CdNpO4 (C2/m)
functional: r²SCAN
K0: 143 GPa